DFT results

compound	symmetry	case	functional	remark	result
C16 Zr₂Ni	I4/mcm, No. 140	-	GGA-PBE	-	DOS within ~0.4 eV of E_F 1.178 states/eV per atom
Ga₃PAs₂	P3m1, No. 156	neutral vacant phosphorus site (VP) (site 2 of 2), 36-atom cell, from the pure elements	DFT-LDA	-	ΔE_f 3.35 eV
Sn3Ge3P8	P-6	-	GGA-PBEsol	-	density 3.797 g cm⁻³; mean nearest-neighbour distance 2.372 Å; a-axis length 10.48 Å; cell parameter along the c axis 3.778 Å; average distance d_avg from P to the 3 nearest atoms 2.428 Å
indium gallium arsenide InGa₃As₄	Cm, No. 8	(010) face, 10.4 Å film	revTPSS	-	conduction band minimum below the vacuum level 4.00 eV
In₂SeS	R3m, No. 160	isolated sheet, 1 layer	PBE0@PBE	doubtful	ionization potential 7.16 eV
GeP	-	neutral germanium-on-phosphorus antisite (GeP) (site 3 of 3) in a sheet, 36-atom cell	GGA-PBEsol	-	work function 5.53 eV
Li-Mg-Ag compound LiMg₂Ag	Fm3̄m, No. 225	(110) face, 7.1 Å film	SevenNet-l3i5 (machine-learned potential)	-	γ_surf 0.54 J m-2
BeZn₂S₂Se	P3m1, No. 156	-	GLLB-SC	-	computed band-gap energy 3.49 eV
Si₄C₃Ge	P4̄3m, No. 215	-	PBE+D3	doubtful	DOS within ~0.4 eV of E_F 0.116 states/eV per atom
Hf₂Sn₂S₃Se₅	Pm, No. 6	tellurium atom occupying a selenium lattice site (TeSe) (site 2 of 5), 1 in 10	PBE+D3(BJ)	doubtful	ΔE_sub 0.58 eV
Fe-Co-Pt-Ni compound FeCoPtNi	Pmmm, No. 47	-	GGA-PBEsol	-	DOS within ~0.4 eV of E_F 0.826 states/eV per atom; spin polarization P close to the Fermi level -39.01 %; maximum site-projected spin moment 2.869 Bohr magnetons
MnP-type PdSi	Pnma	-	DFT-LDA	-	DOS within ~0.2 eV of E_F 0.269 states/eV per atom
Pt2GeSi	Pmn21	(100) surface, 7.3 Å film	GGA-PBE	-	work function 4.76 eV
hexagonal La₂O₂S	-	(101̄1) face, 9.3 Å film	PBE0@PBE	-	computed band-gap energy 5.00 eV
ZrHfBr₄Cl₂	C2/m, No. 12	-	rVV10	doubtful: it includes the strain energy of another functional's geometry	E_f -1.72 eV atom⁻¹
Ti-W compound TiW	Cmmm, No. 65	(010) face, 11.4 Å film	PET-MAD-S 1.6 (machine-learned potential)	-	γ_surf 2.60 J m-2